Calculated properties

formula, space group, case, measured, method, remark, result
epsilon-Fe2N-type W2C, -, "V_C^{0} (site 2 of 2), 27-site supercell", -, DFT-PBE, -, average outward movement of the atoms coordinating the defect site -0.078 Å; maximum host-atom displacement 0.084 Å
tetragonal NbVC2(110), P4/mmm, 4.4 Å thick, -, DFT-PBE, -, average DOS within approximately ±0.2 eV of the Fermi level 0.499 states/eV per atom
hexagonal CdS(11-20), P63/mmc, 15.3 Å thick, CdS (P63mc): electron affinity 4.5 eV (n-type), HSEsol, -, CBM depth below vacuum 4.78 eV
orthorhombic ordered CsPbBr1.5Cl1.5, Fmmm, -, -, DFT-PBEsol, -, electron effective mass m* 0.19 m0
TiTa2NbC4, R3m, "(11-20) surface, 7.9 Å film", -, DFT-PBE, -, E_vac − EF 3.89 eV
TiSnS4, Imma, "(110) surface, 7.6 Å film", -, DFT (LDA), -, CBM depth below vacuum 5.80 eV
monoclinic BiSbSeTe2, Cm, -, -, PET-MAD-S 1.6 (machine-learned potential), -, Voigt–Reuss–Hill shear modulus 12.32 GPa; aggregate Young's modulus Y (VRH) 30.61 GPa; Hill-averaged Poisson ratio 0.242; polycrystalline longitudinal elastic wave velocity vl 2.342 km s⁻¹; polycrystalline shear wave velocity 1.367 km s⁻¹; Debye temperature from elastic constants 140.0 K
fcc Ni(111), -, 14.0 Å thick, Ni (Fm-3m): mean surface energy 2.28 J/m², EAM (force field), -, specific surface energy 1.63 J/m²
hexagonal Pd6GeSi2(10-10), P-62m, 17.0 Å thick, -, DFT-r2SCAN, -, mean nearest-neighbour (NN) spacing 2.431 Å; film thickness t from the outermost nuclear positions 15.42 Å; separation of the closest pair of atoms 2.340 Å
Cu2Al3, C2/m, -, -, DFT-PBEsol, -, average DOS within approximately ±0.2 eV of the Fermi level 0.310 states/eV per atom
tetragonal ordered Al0.375Ga0.625N, I-4m2, -, -, DFT-r2SCAN, -, heat of formation -1.01 eV/atom
hexagonal GeSiCSn, P63mc, "V_C^{0}, 32-site supercell, all Δμ = 0 relative to the elemental phases", -, DFT-r2SCAN, -, energy of formation 0.35 eV
rhombohedral Ti4C3N(11-20), R-3m, 6.0 Å thick, -, DFT-PBE, doubtful: it includes the strain energy of another functional's geometry, specific surface energy 3.45 J/m²
MoTe2, P21/m, "neutral Mo vacancy (site 1 of 2), 24-atom cell, Mo-rich", -, PBE+D3(BJ), -, energy of formation 2.17 eV
monoclinic GaCuBr4, P2/m, -, -, PBE+D3(BJ), -, theoretical minimum direct band gap 0.421 eV
InCu2La, -, "(110) thin film, ca. 7 Å thick, outermost indium exchanged for scandium", -, PW91, -, average DOS within approximately ±0.2 eV of the Fermi level 1.065 states/eV per atom